With r2SCAN+rVV10//rev-vdW-DF2, we obtain for the conversion of adsorbed CH₃CH(CH₃)OH to adsorbed CH₃CH(CH₃)O plus adsorbed hydrogen on Ru(0001) covered beforehand by 1.3 COD per nm² (1.59 nm² cell, cod: 1,5-cyclooctadiene) (remark: the same calculation in rev-vdW-DF2 missed its lab check on clean surfaces' barriers; the clean surface's cell may differ in width) an energy of the transition state less that on the clean surface, both relative to the gas of 0.03 eV.
Calculations on the CH₃CH₂OH* → CH₃CH₂O* + H* step on an Rh(111) slab with 2.5 Me-amd per nm² already adsorbed (1.57 nm² cell, Me-amd: N,N'-dimethylacetamidinate) with RPBE//rev-vdW-DF2 (remark: it binds differently on the clean surface; the clean surface's cell may differ in width) yield an energy of the transition state less that on the clean surface, both relative to the gas of 0.36 eV.